Calculated properties

We ran PBEsol on HSE06 geometries on a nearest-neighbor $\mathrm{F_{O}}$–$\mathrm{Si_{Hf}}$ pair in HfSiO$_{4}$ in I4$_{1}$/amd, tetragonal (charge +2, spin 1/2, about C1 symmetry, nucleus: O with 1 Si at 1.64 Å and 2 Hf at 2.15 to 2.23 Å, 2.55 Å from the atom with the most spin) (remark: the sign means little, as η is near 1) and found that its quadrupole coupling eQVzz/h of ¹⁷O is -1.78 MHz.
When an O atom (bonded to C, and to Ta of the surface; O-C 1.28 Å, O-surface Ta 2.11 Å; one of 2 alike) of intact adsorbed W(CO)6 on bare cubic TaN(100), distorted (coverage 0.65 per nm²) is calculated with r²SCAN on r²SCAN+rVV10 geometries (remark: the thin slab distorts; the surface is metastable, as it has a lower form; a lower magnetic state wasn't used), the Bader charge of O (ground state) is -1.19 e, the Bader charge of O (with the core hole, counting its charge) is -0.76 e and the adsorbate's gain of Bader electrons with the core hole (which overstates the charge transfer) is 0.86.
When Ru in Fm-3m (in tension along [110], other stresses relaxed) is calculated with r2SCAN (remark: past the first instability in r2SCAN), the lowest phonon frequency (over a small supercell's wavevectors without the translations, negative if imaginary, at 5% tensile strain) is -0.60 THz, the lowest phonon frequency (over a small supercell's wavevectors without the translations, negative if imaginary, at 7.5% tensile strain) is -2.46 THz and the lowest phonon frequency (over a small supercell's wavevectors without the translations, negative if imaginary, at 12.5% tensile strain) is -4.01 THz.
When gaseous Ir(SiH2Cl)Cl2(CO)3 is calculated with ωB97X-D3(BJ), the dipole moment is 5.21 D.
We ran HSE06 on a nearest-neighbor $\mathrm{F_{O}}$–$\mathrm{Ti_{Ga}}$ pair in β-Ga$_{2}$O$_{3}$ in C2/m, monoclinic (charge +1, spin 1/2, on the O site with 3 Ga at a mean 1.91 Å and the Ga site with 6 O at a mean 2.00 Å, about C1 symmetry, nucleus: Ga with 4 O at 1.83 to 1.88 Å, 3.45 Å from the atom with the most spin) and found that its quadrupole coupling eQVzz/h of ⁶⁹Ga is 18.8 MHz, its field-gradient asymmetry η is 0.50, its net spin on the atom (in its Voronoi cell) is 0.002 electrons, its net s spin on the atom (in its PAW sphere) is 0.001 electrons and its net p spin on the atom (in its PAW sphere) is 0.001 electrons.
When the post-reaction complex of the ligand exchange AlF$_{3}$ + SiCl(CH$_{3}$)$_{3}$ → AlClF$_{2}$ + SiF(CH$_{3}$)$_{3}$ in the gas phase (singlet) is calculated with ωB97X-D3(BJ), the entropy at 298 K and 1 bar relative to the separated reactants is -143.8 J/(mol K) and the total Hirshfeld charge on the first reactant's atoms is -0.16 e.
When Au on Si's site next to Sn on Si's site in diamond cubic Si in Fd-3m (in its lowest form at each charge) is calculated with HSE06 (remark: the spin is unsure), the change in formation energy at a hydrostatic volume change of -1.5% (charge -1, Fermi level at the valence band top) is 124 meV, the change in formation energy at a hydrostatic volume change of +1.5% (charge -1, Fermi level at the valence band top) is -123 meV, the change in formation energy at -2% biaxial strain in the (001) plane in the most favourable orientation (charge -1, Fermi level at the valence band top) is -58 meV, the change in formation energy at +2% biaxial strain in the (001) plane in the most favourable orientation (charge -1, Fermi level at the valence band top) is -593 meV, the change in formation energy at -1% strain under uniaxial stress along [110] in the most favourable orientation (charge -1, Fermi level at the valence band top) is -150 meV and the change in formation energy at +1% strain under uniaxial stress along [110] in the most favourable orientation (charge -1, Fermi level at the valence band top) is -152 meV.
We ran r²SCAN+rVV10 on the reaction AlCl3(g) → AlCl2* + Cl* (dissociative adsorption; AlCl2 goes to the N rest atom and Cl to the In adatom) at an adatom and the nearest rest atom (bare In and bare N) on clean InN(000$\bar{1}$) with a 2×2 In-adatom reconstruction (1.30 nm² cell) and found that its zero-point correction to the adsorption energy before reaction is 0.03 eV and its zero-point correction to the reaction energy (from the separated reactants to the product) is 0.03 eV.
We ran optB86b-vdW on HfSe$_{2}$ under HfSSe (S-Hf-Se from the bottom), AbC AcB-stacked bilayer (sites lettered from the bottom, anions in capitals, strained to a common lattice) (remark: not checked against measurements; sensitive to the choice of valence shells) and found that its interlayer spacing between the facing atomic planes is 3.076 Å.
When gaseous ZrCl4(OMe2) (name: tetrachloro(dimethyl ether)zirconium) is calculated with binary-encounter-Bethe (BEB) theory on G0W0 levels//ωB97X-D3(BJ) (remark: not checked against measurements), the total electron-impact ionization cross section at 12 eV is 0.259 Å², the total electron-impact ionization cross section at 15 eV is 3.44 Å², the total electron-impact ionization cross section at 20 eV is 9.45 Å², the total electron-impact ionization cross section at 30 eV is 17.7 Å², the total electron-impact ionization cross section at 50 eV is 24.3 Å² and the total electron-impact ionization cross section at 70 eV is 25.5 Å².
When a nearest-neighbor $\mathrm{Cl_{C}}$–$\mathrm{O_{i}}$ pair in 4H-SiC (4H polytype, charge 0, Cs symmetry, atom: the defect's O, with 3 Si as neighbours) is calculated with r2SCAN, the single-atom (Einstein) wavenumber (stiffest axis, with all other atoms held) is 882 cm-1, the single-atom (Einstein) wavenumber (middle axis, with all other atoms held) is 542 cm-1 and the single-atom (Einstein) wavenumber (softest axis, with all other atoms held) is 389 cm-1.
We ran r2SCAN on an O atom (bonded to 2 Ga and 1 Zn; 3.28 Å from the defect) at interstitial H (charge -1; as a hydroxyl; nearest metals Ga at 2.3 Å, Zn at 2.4 Å, Zn at 2.6 Å, Zn at 2.7 Å and Zn at 3.0 Å) in amorphous Ga-Zn-O with Ga:Zn = 1:2 (remark: such values missed their lab check; a learned potential made the glass; metals trap two of the electrons, and in HSE06 such forms are almost never as stable as charge +1; includes a lasting rearrangement of the glass) and found that its quadrupole coupling C_Q of ¹⁷O is 4.68 MHz and its field-gradient asymmetry η is 0.21.
We ran r²SCAN+rVV10 on O$_{2}$ on fluorinated cubic bixbyite Y$_{2}$O$_{3}$(111) at 9.3 F nm⁻² (coverage 0.52 per nm², intact) (remark: one of several forms of this termination) and found that its net Bader charge on the adsorbate is 0.00 e, its vacuum level shift on adsorption is -0.10 eV and its magnitude of the adsorbate's Hirshfeld spin moment is 1.97 μB.
We ran ωB97M-V//ωB97X-D3(BJ) on the gas-phase ion-pair formation e⁻ + La(NH2)(OiPr)2 → La(NH2)(OiPr)⁺ + OiPr⁻ + e⁻ (remark: not checked against measurements) and found that its thermochemical threshold energy at 0 K is 7.76 eV.
When an O atom (neighbours Zn at 1.84 Å (which has 4 O), Zn at 1.98 Å (4 O), Zn at 1.99 Å (4 O), Zn at 2.09 Å (4 O)) in amorphous Ga-Zn-O with Ga:Zn = 1:5 (defect-free, quenched sample 5) is calculated with HSE06 ΔSCF on r²SCAN geometries (remark: not checked against measurements; a learned potential made the glass), the core-level O 1s binding-energy shift (relative to its element's mean in the defect-free film) is -0.16 eV.
When an O atom (neighbours In at 2.09 Å (which has 5 O), In at 2.13 Å (4 O), In at 2.29 Å (6 O), In at 2.30 Å (6 O); 2.55 Å from the defect) at an O vacancy (charge +2; the missing O was bonded to 3 In; nearest metals In at 2.2 Å, In at 2.5 Å, Ga at 2.7 Å, Zn at 2.7 Å and Zn at 2.8 Å) in amorphous In-Ga-Zn oxide (In:Ga:Zn = 2:1:1) (1 eV broadening, energy scale calibrated to ZnO's measured peak) is calculated with LAK with a full core hole on r²SCAN geometries (remark: not checked against measurements; a learned potential made the glass; includes a lasting rearrangement of the glass), the peak cross-section of the O K-edge absorption (1st of 2 peaks) is 1.04 Mb and the peak cross-section of the O K-edge absorption (2nd of 2 peaks) is 0.71 Mb.
When Cu_In substitutional defect at a 90° Shockley partial with P core in indium phosphide InP in F$\bar{4}$3m, cubic (Burgers vector 1/6⟨112⟩, line along ⟨110⟩, glide plane (111), core structure: glide set, with the double-period reconstruction, one defect per 16.7 Å of line) is calculated with dielectric-dependent r²SCAN hybrid on r²SCAN geometries (remark: the same calculation in r2SCAN missed its lab check in Si; includes the potential of a charged line, which depends on the cell), the binding energy to the dislocation (positive if they attract, charge -2) is 0.94 eV.
When the point defect $\mathrm{Cu_{Ga}}$ in luzonite-type Ga$_{0.75}$Al$_{0.25}$As (an ordered alloy) is calculated with HSE06 (remark: may be too deep; this method missed its lab check on levels), the emission width at 300 K (electron capture at charge -1) is 0.23 eV.
We ran HSE06 on the point defect $\mathrm{Be_{Hf}}$ in m-HfO$_{2}$ (charge -1, spin 1/2, about C1 symmetry, nucleus: Be with 3 O at 1.53 to 1.57 Å and 1 Hf at 2.59 Å, part of the defect, 3.21 Å from the atom with the most spin) (remark: this charge is never the stable one) and found that its isotropic ⁹Be hyperfine coupling a is 0.14 MHz, its axial ⁹Be hyperfine coupling b (A∥ = a + 2b) is -0.27 MHz, its quadrupole coupling eQVzz/h of ⁹Be is 2.04 MHz, its field-gradient asymmetry η is 0.25 and its net spin on the atom (in its Voronoi cell) is 0.000 electrons.
When thermal ALD of ZrSi$_{2}$ onto the Si-terminated ZrSi$_{2}$(021) substrate (c < a < b axis convention) from ZrF$_{4}$, then SiH$_{3}$Cl (doses: 10 Pa for 2 s then 100 Pa for 10 s, with 5 s purges) is calculated with a mean-field microkinetic model on RPBE//rev-vdW-DF2 (worse than guessing on published processes) (remark: this model missed its lab check; some by-products' volatility is assumed; no growth of ZrSi2; that may be false, as this functional puts deposition too far uphill), the net Si growth per cycle (100 °C) is 0.00 atoms/nm², the net Zr growth per cycle (100 °C) is 0.00 atoms/nm², the net Si growth per cycle (200 °C) is 0.00 atoms/nm², the net Zr growth per cycle (200 °C) is 0.00 atoms/nm², the net Si growth per cycle (300 °C) is 0.00 atoms/nm² and the net Zr growth per cycle (300 °C) is 0.00 atoms/nm².
When the bound C–vacancy pair, with the vacancy on the Al site, in Mo-Al compound Mo$_{3}$Al in Pm$\bar{3}$n, cubic (C next to 6 Mo, including the vacancy's formation, C taken from CH4 with release of H2, removed Al referred to the pure element) is calculated with r²SCAN+rVV10 on rescaled r²SCAN geometries (remark: not checked against measurements), the solution energy (without zero-point energy) is 5.66 eV and the solution energy (with zero-point energy from r2SCAN) is 5.04 eV.
We ran r2SCAN on an O atom (bonded to 1 In and 3 Zn; 3.81 Å from the defect) at interstitial H (charge -1; as H on metal; nearest metals Zn at 1.6 Å, Zn at 1.6 Å, Zn at 2.6 Å, Zn at 2.7 Å and Zn at 2.9 Å) in amorphous In-Zn-O with In:Zn = 1:5 (remark: not checked against measurements; a learned potential made the glass; the structure isn't a minimum in HSE06; usually not the lowest form at this charge; includes a lasting rearrangement of the glass; without the cell's charged background, about 0.2 eV higher per unit of positive charge; with the core hole its sign may differ) and found that its initial-state O 1s binding-energy shift (relative to its element's mean in the defect-free film) is -0.34 eV and its initial-state O 1s binding-energy shift (relative to the same atom without the defect) is -0.02 eV.
When randomly placed Lu atoms on Si sites in LuSi in Cmcm (6.2 per 100 lattice sites, or 12% of the Si sites) is calculated with PBEsol (remark: many defects may have changed form on relaxing; a cell changed shape, which a film might not allow), the root-mean-square displacement of the atoms from their lattice sites is 0.26 Å and the largest principal strain against the perfect crystal at equal volume (in any cell, uncertain by up to 2 points) is 3.2 %.
When AlEt3 adsorbed on Ge(100)-(2×1), with one OH and one H on each dimer, and every OH on the same side of the row (coverage 0.78 per nm², reacted: split into AlC4H11O (with OH from the surface, on O) and C2H5 (on Ge), 1 Al-C bond opened) is calculated with HSE06-D3//r²SCAN+rVV10 (remark: not checked against measurements; counts from the monomer, though the vapour can be largely dimers; other products may be lower), the reactive adsorption energy from the gas (negative if exothermic) is -2.91 eV.
We ran r²SCAN+rVV10 on the band of the rock of CH3 bonded to three Mo (mixed with the Mo-C stretch of CH3 bonded to three Mo; the lower in wavenumber of 2 such; one mode per cell) at the reacting site after the step InMe3 → InMe2* + Me* on pristine Mo(110) slab (1.1 nm² cell) (remark: not checked against measurements; the product may have lower forms) and found that its infrared intensity (per cell, field normal to the surface) is 0.1 km/mol.
We ran rev-vdW-DF2 on Ru(CO)$_{3}$ on the mixed aluminum/ruthenium-terminated RuAl (110) surface (remark: this method missed its lab check) and found that its formation energy (against Ru(s), CH4(g), H2O(g) and H2(g)) is 3.35 eV.
We ran r²SCAN+rVV10 with HSE06 band edges on Cr on Mg's site in MgZnSe2 in P-4m2 (an ordered alloy) (remark: this method missed its lab check) and found that its lowest stable charge is -1 e.
When t-phase Hf$_{0.25}$Zr$_{0.75}$O$_{2}$ (P42/nmc) with 6.25% Sr (cation-site basis) and 3.12% compensating O vacancies (O-site basis) (stress-free, one quasi-random Zr23Hf7Sr2O62 cell) is calculated with r²SCAN+rVV10 (remark: the tetragonal cell is distorted, and is tetragonal only on average; nearer to cubic than to tetragonal), the effective coordination number of Sr is 8.1, the mean bond length of Sr is 2.529 Å, the effective coordination number of Zr is 6.8, the mean bond length of Zr is 2.154 Å, the effective coordination number of Hf is 6.5 and the mean bond length of Hf is 2.127 Å.
We ran PBEsol on an uncharged 180° domain wall in an SnS-type monolayer of Sn2SSe (Sn and S above, Sn and Se below) (started on a row with a lower metal, two walls per 10 cells) (remark: not checked against measurements; the wall may be at a saddle, and functionals differ widely) and found that its wall energy (negative if stripes are preferred) is 10.38 meV/Å, its wall width (from the steepest gradient between rows) is 9.7 Å and its peak polar displacement between the walls as a share of the uniform layer's is 0.94.
We ran r²SCAN-D4/SMD//B3LYP-D4 on B-O cleavage by aqueous H$_{2}$F$_{3}$⁻ etchant in a BF$_{2}$-OSi(OH)$_{3}$ cluster model of BSG (borosilicate glass) (3 further explicit waters, etchant at 1 mol/L, associative path) (remark: this method missed its lab check; in ωB97M-V/SMD it lies below a neighboring minimum, so is no barrier from that side) and found that its Gibbs energy of the second transition state relative to the separated reactants (H transfer, 25 °C) is -33.3 kJ/mol.
We ran RPBE//r²SCAN+rVV10 on the reaction Hf(acnac)2* + 2 F* → Hf vacancy + HfF2(acnac)2(g) (acnac = 4-iminopent-2-en-2-olate) at a top Hf atom (originally bonded to 6 F; already out on the surface, 6.3 Å from its lattice site) on fluorinated ($\bar{1}$11)-oriented slab of monoclinic HfO$_{2}$ with 18.3 × 10¹⁴ fluorine atoms per cm² (in a rebuilt form of the surface, 1.31 nm² cell) (remark: not checked against measurements; the surface has many rebuilt forms, and lower ones may exist; the surface is metastable, as it has a lower form) and found that its desorption energy of the etch product is 0.44 eV.
We ran ωB97M-V/SMD//B3LYP-D4 on the first intermediate in the aqueous cleavage of the Si-N bond of SiF3-NHSi(NH2)3 (a cluster model of silicon nitride) by HF2⁻ (3 further explicit waters, etchant at 1 mol/L, associative path; at this point: adduct) and found that its Si-N Wiberg bond order (bond to the leaving group) is 0.76, its intrinsic atomic orbital charge on the central Si is 2.00 e and its intrinsic atomic orbital charge on the leaving N is -1.20 e.